First-principles data

When Sn₁₄GeC in No. 216 is calculated with PET-OMAD-S (machine-learned potential), the energy of formation is 0.20 eV per atom.